Sr3ZnON2(001) (P4/mmm, No. 123) was studied in r2SCAN+rVV10 (remark: may be polar), where its surface energy equals 0.88 J/m2.
Within HSE06, Ca2V2O7 (calcium pyrovanadate) (P-1, No. 2) (remark: without LO-TO splitting) is found to have a highest zone-center phonon frequency of 973 cm-1.
Ba24RhSn7O40 (I-4, No. 82) was studied in r2SCAN, where its volume equals 19.0 Å³/atom.
Mg2OS (Pmmn, No. 59) was studied in r2SCAN, where its formation energy equals -2.26 eV/atom.
Within r2SCAN, Pr2Rh5B4 (Fmmm, No. 69) (remark: 4f levels left out) is found to have a computed band gap of 0.00 eV.
KMo2SbO8 (P-1) was studied in r2SCAN, where its net magnetic moment equals 0.00 μB/atom.
TiTaRu2 (Fm-3m, No. 225) was studied in r2SCAN, where its shear modulus equals 92 GPa and its Young's modulus equals 245 GPa.
S8O (cyclooctasulfur oxide) (Pca21, No. 29) was studied in HSE06, where its computed band gap equals 3.24 eV.
Within r2SCAN, CaCuIn5 (P4/mmm) is found to have a bulk modulus of 52 GPa.
Within r2SCAN, BiMg2O4 (Pmna, No. 53) is found to have a formation energy of -2.06 eV/atom.
Sb16Te3 (R-3m, No. 166) was studied in r2SCAN+rVV10, where its density equals 6.50 g/cm³, its energy above competing phases equals 2 meV/atom, its cohesive energy equals 2.76 eV/atom and its states at Fermi level equals 0.05 per eV per atom.
Sn3GeO5 (Cc) (no spin) was studied in r2SCANh, where its computed least direct gap equals 2.85 eV and its density equals 5.60 g/cm³.
Within r2SCAN, Hf3BN2 (Immm, No. 71) (remark: 96% if the elements aren't told apart) is found to have a share of the equilibrium shape on its main form of face of 62 %.
Within HSE06, NiTeO4 (P21/c, No. 14) is found to have a formation energy of -1.14 eV/atom.
Ba3ScBi3 (Cmce, No. 64) (start: r²SCAN) was studied in G0W0 from r2SCAN, where its least direct gap by G0W0 from r2SCAN equals 1.57 eV and its excess of the least direct gap over the band gap by G0W0 from r2SCAN equals 0.00 eV.
Within r2SCAN+rVV10, Ag2MgGeTe4(101) (I-4, No. 82) is found to have a surface energy of 0.41 J/m2.